Simulation summary

compound; space group; theory; computed electronic band gap [eV]
InAlO3; C2/m; HSE06@PBE; 4.28
Mo1 Si6 W2; C222, #21; PW91; 0.00
Ag1 O3 Ta1; R-3c, #167; HSE03; 2.92
Ta5TiC2N4; Cm; r²SCAN; 0.00